With PBEsol ΔSCF on HSE06 geometries, we obtain for a Ga atom (bonded to 1 H at 1.83 Å and 4 N at 1.97 to 2.03 Å; bonded to the added H; 3.5 Å into the GaN from the interface at the Ga face (0001) of GaN) at interstitial H (charge -1; 2.9 Å into the GaN from the interface at the Ga face (0001) of GaN) in a stack of Al0.25Ga0.75N/GaN(0001) with the Al0.25Ga0.75N coherently strained to the substrate (remark: atoms' shifts narrowly missed their lab check; one small model of the interface; the alloy is an ordered stand-in) a core-level Ga 2p binding-energy shift (relative to the mean line inside the GaN without the defect) of -0.64 eV, an initial-state part of the Ga 2p shift (relative to the mean line inside the GaN without the defect) of -0.63 eV and a final-state (screening) part of the Ga 2p shift (relative to the mean line inside the GaN without the defect) of -0.01 eV.
With r2SCAN+rVV10//rev-vdW-DF2, we obtain for a CH3 adsorbate on Al-terminated Al3Ta(110) bearing 7.2 Br atoms nm⁻² (A = 1.4 nm²) (remark: the same calculation in rev-vdW-DF2 missed its lab check on clean surfaces; the surface itself rearranges; the layer rearranges into a lower form than its reference; may include a further rebuilding of the surface) an adsorption energy (negative if bound) of -1.63 eV and a change in adsorption energy from the clean surface (positive if weaker) of 0.31 eV.